First-principles data

DFT-r2SCAN run on Pd₈AuAl₂ (010) surface [C2/m, No. 12] finished: work function = 4.8 eV
DFT-r2SCAN run on Mo₂Re₂H₃ (010) surface [Pbam, No. 55] finished: work function = 4.2 eV
DFT-r2SCAN run on MnAl₃ (110) surface [Pm3̄m, No. 221] finished: work function = 4.2 eV
DFT-r2SCAN run on KTi₂₂N₂₂ (001) surface [P4/mmm, No. 123], same facet, different termination finished: work function = 2.4 eV
DFT-r2SCAN run on Ga2Ge2Te [I41/amd], (112) surface finished: work function = 4.7 eV
DFT-r2SCAN run on Al₆TcO₁₂ (101̄4) surface [R3̄, No. 148] finished: work function = 6.9 eV
DFT-r2SCAN run on Th₂C₂Sb (101) surface [C2/c, No. 15] finished: work function = 3.2 eV
DFT-r2SCAN run on Mn₂Co₃ (112̄0) surface [R3̄m, No. 166] finished: work function = 4.6 eV
DFT-r2SCAN run on Mn₃Co₃Ga₂ (112) surface [Pmmm, No. 47] finished: work function = 4.5 eV
DFT-r2SCAN run on Nb6BiSb [F4132], (211) surface finished: work function = 3.8 eV
DFT-r2SCAN run on Heusler Co₂FeIn (331) surface finished: work function = 4.2 eV
DFT-r2SCAN run on SrAuP (101̄2) surface [P6₃/mmc, No. 194] finished: work function = 3.1 eV
DFT-r2SCAN run on TaSbAs (201̄) surface [C2/m, No. 12] finished: work function = 4.8 eV
DFT-r2SCAN run on YFe₃Co₂ (303̄1) surface [P6/mmm, No. 191] finished: work function = 3.8 eV
DFT-PBEsol run on Ba₆Tc₅O₁₈ (0001) surface [R3̄m, No. 166] finished: work function = 3.0 eV
DFT-r2SCAN run on Sc3HfH8 [R-3m], (10-14) surface finished: work function = 3.2 eV
DFT-PBEsol run on Ti₃BO (132) surface [Cmcm, No. 63] finished: work function = 3.6 eV
r²SCAN+rVV10 run on Ag₂MnV₃S₈ (100) surface [P2₁3, No. 198] finished: work function = 5.7 eV
r²SCAN+rVV10 run on SbAs (antimony arsenide) [R3̄m, No. 166], (0001) face finished: work function = 4.2 eV
DFT-r2SCAN run on VCrGaN (011) surface [Pnma, No. 62] finished: work function = 4.2 eV
DFT-r2SCAN run on NbRe₂Rh₅ (104) surface [Pmmn, No. 59] finished: work function = 4.8 eV
DFT-r2SCAN run on CaPd₄Ga₃ (101̄6) surface [P6₃/mmc, No. 194] finished: work function = 4.1 eV
DFT-r2SCAN run on CeCoB₄ (131) surface [Cmmm, No. 65] finished: work function = 3.5 eV
r²SCAN+rVV10 run on Li3In3Sn5 [P63mc], (10-10) surface finished: work function = 3.8 eV
DFT-r2SCAN run on MnTc₃O₈ (101) surface [C222, No. 21] finished: work function = 4.9 eV
DFT-r2SCAN run on CeMnFeB6 [C2/m], (11-2) surface finished: work function = 3.5 eV
DFT-r2SCAN run on Cu2MnAl Heusler alloy [Fm-3m], (331) surface finished: work function = 4.3 eV
DFT-r2SCAN run on AgTiNS (001) surface [Pmmn, No. 59] finished: work function = 4.0 eV
DFT-r2SCAN run on MnNiGe (210) surface [F4̄3m, No. 216] finished: work function = 4.4 eV
DFT-r2SCAN run on La2Ni2In [Pbam], (100) surface, no spin finished: work function = 2.8 eV
DFT-r2SCAN run on Mn₂GaGe (102) surface [P4/mmm, No. 123] finished: work function = 4.3 eV
DFT-r2SCAN run on ScNi [Pm-3m], (221) surface, no spin finished: work function = 3.4 eV